DFT results

DFT (r2SCAN) gives Ir3PtGa4 [P4/mmm] an absorption of a small sphere in water (400 to 700 nm) of 18 μm²/μm³ and an absorption of a small sphere in water (700 to 1350 nm) of 6.2 μm²/μm³.

r²SCAN+rVV10 predicts that CaScSb [I4/mmm] has an absorption of a small sphere in water (400 to 700 nm) of 9.8 μm²/μm³ and an absorption of a small sphere in water (700 to 1350 nm) of 8.0 μm²/μm³.

DFT (r2SCAN) gives Cu2AgIn [Fm-3m] an absorption of a small sphere in water (400 to 700 nm) of 27 μm²/μm³ and an absorption of a small sphere in water (700 to 1350 nm) of 0.60 μm²/μm³.

DFT (r2SCAN) gives ErMgAg [P-62m] an absorption of a small sphere in water (400 to 700 nm) of 24 μm²/μm³ and an absorption of a small sphere in water (700 to 1350 nm) of 5.5 μm²/μm³.

r²SCAN+rVV10 gives Pd$_{4}$SnSb$_{12}$ [Im-3] an absorption of a small sphere in water (400 to 700 nm) of 12 μm²/μm³ and an absorption of a small sphere in water (700 to 1350 nm) of 4.7 μm²/μm³.

DFT (r2SCAN) gives Mg$_{3}$PtGa$_{3}$ [C2/m] an absorption of a small sphere in water (400 to 700 nm) of 12 μm²/μm³ and an absorption of a small sphere in water (700 to 1350 nm) of 3.4 μm²/μm³.

DFT (r2SCAN) gives YSbS [I4/mmm] an absorption of a small sphere in water (400 to 700 nm) of 20 μm²/μm³ and an absorption of a small sphere in water (700 to 1350 nm) of 6.0 μm²/μm³.

DFT (r2SCAN) gives V$_{3}$Ir$_{4}$Al$_{8}$ [Pm-3m] an absorption of a small sphere in water (400 to 700 nm) of 21 μm²/μm³ and an absorption of a small sphere in water (700 to 1350 nm) of 6.8 μm²/μm³.